NbV2W (P4/mmm)
functional: r2SCAN meta-GGA
mean Bader atomic volume of niobium: 17.5 Å³
mean Bader atomic volume of vanadium: 11.5 Å³
mean Bader atomic volume of tungsten: 19.7 Å³

Mg2PtZn (Pmmn)
functional: r2SCAN meta-GGA
D(E_F): 0.35 per eV per atom

CsMgAsCl6 (P312)
functional: r2SCAN+rVV10
main component V_zz of the EFG tensor at Cl: 11.6 ×10²¹ V/m²
chlorine electric field gradient (EFG) asymmetry parameter: 0.62
unsigned quadrupole coupling constant (QCC) of Cl: 22.9 MHz
Cl NQR frequency ν_NQR (highest line): 12.1 MHz

F6GaRb2Tl (Fm-3m)
functional: r2SCAN meta-GGA
d_NN(Ga–F): 1.90 Å
d_NN(Tl–F): 2.61 Å
d_NN(Rb–F): 3.21 Å

SrRhIrGe2 (I-4m2)
functional: r2SCAN meta-GGA
d_NN(Ir–Ge): 2.45 Å
d_NN(Rh–Ge): 2.45 Å
d_NN(Sr–Ge): 3.29 Å

Ir3LaPd2 (P6/mmm)
functional: r2SCAN meta-GGA
reflectance dip wavelength: 400 nm
dip reflectance: 53 %

O12Rb2SnTe3 (R-3m)
functional: HSE06 hybrid DFT
calculated smallest direct gap: 3.01 eV
calculated E_g^SOC: 2.80 eV
calculated smallest direct gap including spin–orbit coupling (SOC): 3.02 eV

CaPt2Sr2 (P4/mbm)
functional: r2SCAN meta-GGA
remark: metallic, and in good metals electrons carry most of the heat
B/G: 1.92
v_l: 3.42 km s⁻¹
shear sound velocity: 1.90 km s⁻¹
average sound velocity: 2.11 km s⁻¹
Debye temp.: 209 K
lower limit of lattice thermal conductivity: 0.44 W/mK